Calculated properties

Within RPBE, C at the Σ7 (0001) twist grain boundary in hcp Ru (one solute atom per 1.33 nm²) (remark: the same calculation in r2SCAN missed its lab check) is found to have an E_seg,min (from a bulk Ru interstitial site, negative if bound) of -1.21 eV.

Within LAK + Landauer transport, Si substituting for Co at the asymmetric 61.9° grain boundary (1 -5 5)/(-7 -1 1) (Σ17) in fluorite CoSi2 (most stable configuration found, antisite areal density 3.96 nm⁻²) (remark: the same calculation in r2SCAN missed its lab check on pure metals' clean boundaries; may not be converged) is found to have a specific resistance of 2.34 fΩ m², a R̄ (incident from (1 5̄ 5) grain) of 65.2 %, a R̄ (incident from (7̄ 1̄ 1) grain) of 64.7 % and a specific Landauer conductance (per unit area) of 0.2770 ×10¹⁵ S/m².

Within RPBE + harmonic transition-state theory on rescaled rev-vdW-DF2 geometries and vibrations, inward H diffusion at stepped Mo(321) (the most weakly bound atom of an adsorbed layer of 14.4 H atoms/nm² (8 per cell), with the others left on the surface, from its most stable site up to 2.15 Å deep to that 2.15 to 4.3 Å deep, no tunneling) (remark: not checked against measurements) is found to have a log₁₀[k(200 °C)/s⁻¹] of 8.2, a log₁₀[k(300 °C)/s⁻¹] of 9.1 and a log₁₀[k(400 °C)/s⁻¹] of 9.7.

Within RPBE//rev-vdW-DF2, the elementary step CHNH₂(ad) → NH₂(ad) + CH(ad) on TiSi(210) terminated by Si atoms (axis order b < c < a) (remark: not checked against measurements) is found to have an energy change of the surface reaction, each species adsorbed on its own of -0.16 eV.